DFT results

Task: estimate the PBEsol result for tetragonal Ti2N2O (#139).
Answer: incompressibility 180 GPa

Q: What does r2SCAN+D4 give for hexagonal AlGaInP3 (#186) (remark: doubtful: it includes the strain energy of another functional's geometry)?
A: The formation energy from the elements is -0.5 eV atom⁻¹.

Task: estimate the vdW-DF3-opt2 result for tetragonal BiBa2K2Sb (#115) ((100)-plane biaxial strain: -0.75%).
Answer: computed electronic band gap 0.8 eV

Task: estimate the PET-OMat-S (machine-learned potential) result for Ca3Zn3BiAs2H3 (R3) (remark: without LO-TO splitting).
Answer: highest-frequency Γ mode without LO–TO splitting 1261 cm-1

Q: What does PET-OMAD-S (machine-learned potential) give for rhombohedral La2Ge2Se (#166) (P = 8 GPa)?
A: The lowest zone-center optical phonon frequency (negative if imaginary) is 103.5 cm-1.

Q: What does r2SCAN give for Sr3Zn3BiAs2H3 (R3) (at 7.5 GPa)?
A: The computed electronic band gap is 1.5 eV.

Task: estimate the HSE06 result for orthorhombic In3CuLa4 (#25) (uniaxial strain ε = +1% along [010]).
Answer: V/N 31 Å^3/atom

Task: estimate the MACE-MPA-0 (machine-learned potential) result for Sr2In2O5 (P4/mmm) (remark: without LO-TO splitting).
Answer: highest-frequency Γ mode without LO–TO splitting 670 cm-1

Q: What does HSE06 give for trigonal EuMg2As2 (#164) ((0001)-plane biaxial strain: -1%)?
A: The net magnetization is 1.4 Bohr magnetons per atom.

Q: What does AM05 give for tetragonal Ru2SrBGe2 (#123)?
A: The V/N is 16 Å^3/atom.

Task: estimate the rVV10 result for In4SeS3 (Cm) (+1% biaxial strain in the (100) plane).
Answer: V/N 29 Å^3/atom

Task: estimate the MS2 result for tetragonal Au2RhSc (#123) (uniaxial strain ε = +3% along [110]).
Answer: electronic density of states near the Fermi level (within about 0.2 eV) 0.140 states/eV per atom, ΔE vs. the undeformed cell 5.268 meV/atom and uniaxial stress (tension positive) 3.594 GPa